Q: What does HSE06 on r2SCAN geometries give for a Ga atom (bonded to 4 O; 3.56 Å from the defect) (the higher in coupling of 2 such) at an O vacancy holding one H (charge -1; as H on metal; the missing O was bonded to 3 Ga; nearest metals Ga at 1.6 Å, Ga at 1.8 Å, Ga at 2.1 Å, Ga at 3.4 Å and Ga at 3.6 Å) in amorphous indium gallium zinc oxide with an atomic ratio of In:Ga:Zn = 1:3:2 (remark: such values missed their lab check; a learned potential made the glass; metals trap two of the electrons, and in HSE06 such forms are almost never as stable as charge +1)?
A: The nuclear quadrupole coupling constant C_Q of ⁷¹Ga is 16.0 MHz.

Q: What does DFT-r2SCAN give for a Ga atom (bonded to 5 O at 1.84 to 2.05 Å) in amorphous indium gallium zinc oxide with an atomic ratio of In:Ga:Zn = 2:2:1 (defect-free, melt-quenched sample 1) (remark: such values missed their lab check; a learned potential made the glass)?
A: The nuclear quadrupole coupling constant C_Q of ⁷¹Ga is -28.5 MHz and the asymmetry parameter of the nuclear quadrupole interaction is 0.32.

Task: estimate the HSE06 on r2SCAN geometries result for a Ga atom (bonded to 4 O; 2.33 Å from the defect) at an O vacancy (charge +2; the missing O was bonded to 1 Ga and 2 Zn; nearest metals Zn at 2.3 Å, Ga at 2.3 Å, Ga at 3.0 Å, Zn at 3.2 Å and Ga at 3.8 Å) in amorphous InGaZnO4 of low density (5.53 g/cm³) (remark: such values missed their lab check; a learned potential made the glass; includes a lasting rearrangement of the glass).
Answer: nuclear quadrupole coupling constant C_Q of ⁷¹Ga 30.6 MHz

Task: estimate the LAK on r2SCAN geometries result for a Ga atom (bonded to 5 O; 2.33 Å from the defect) at an O vacancy holding one H (charge +1; as H on metal; the missing O was bonded to 3 Ga; nearest metals Ga at 1.9 Å, Ga at 2.3 Å, Ga at 2.3 Å, Zn at 2.5 Å and Ga at 3.4 Å) in amorphous indium gallium zinc oxide with an atomic ratio of In:Ga:Zn = 1:2:1 (remark: such values missed their lab check; a learned potential made the glass).
Answer: nuclear quadrupole coupling constant C_Q of ⁷¹Ga -16.3 MHz

Task: estimate the HSE06 on r2SCAN geometries result for a Ga atom (bonded to 4 O; 3.28 Å from the defect) at interstitial H (charge -1; as H on metal; nearest metals Ga at 1.6 Å, In at 1.8 Å, Ga at 3.3 Å, In at 3.3 Å and In at 3.5 Å) in amorphous In-Ga oxide (In:Ga = 1:1) (remark: such values missed their lab check; a learned potential made the glass; usually not the lowest form at this charge; includes a lasting rearrangement of the glass).
Answer: nuclear quadrupole coupling constant C_Q of ⁷¹Ga -13.1 MHz

Task: estimate the DFT-r2SCAN result for a Ga atom (bonded to 4 O; 3.66 Å from the defect) at an O vacancy holding one H (charge +1; as H on metal; the missing O was bonded to 3 Ga; nearest metals Ga at 1.8 Å, Ga at 2.2 Å, Ga at 2.3 Å, Ga at 2.8 Å and Ga at 3.4 Å) in amorphous indium gallium oxide with an atomic In:Ga ratio of 1:5 (remark: such values missed their lab check; a learned potential made the glass).
Answer: nuclear quadrupole coupling constant C_Q of ⁷¹Ga -14.8 MHz and asymmetry parameter of the nuclear quadrupole interaction 0.40

Q: What does HSE06 on r2SCAN geometries give for a Ga atom (bonded to 5 O; 3.89 Å from the defect) at interstitial H (charge -1; as H on metal; nearest metals Ga at 1.6 Å, Zn at 1.9 Å, Ga at 2.5 Å, Zn at 3.2 Å and Zn at 3.5 Å) in amorphous indium gallium zinc oxide with an atomic ratio of In:Ga:Zn = 1:3:6 (remark: such values missed their lab check; a learned potential made the glass; usually not the lowest form at this charge)?
A: The nuclear quadrupole coupling constant C_Q of ⁷¹Ga is -18.7 MHz.

Task: estimate the HSE06 on r2SCAN geometries result for a Ga atom (bonded to 4 O; 2.36 Å from the defect) at interstitial H (charge -1; as a hydroxyl; nearest metals Ga at 2.4 Å, Ga at 2.5 Å, In at 2.6 Å, Zn at 3.0 Å and In at 3.1 Å) in amorphous indium gallium zinc oxide with an atomic ratio of In:Ga:Zn = 5:1:3 (remark: such values missed their lab check; a learned potential made the glass; it may ionize in a larger cell; metals trap two of the electrons, and in HSE06 such forms are almost never as stable as charge +1; includes a lasting rearrangement of the glass).
Answer: nuclear quadrupole coupling constant C_Q of ⁷¹Ga 19.7 MHz